DFT results

We ran DFT (PBEsol) on Li2WO4 [Fd-3m] and found that its unit cell dimension a is 8.437 Å.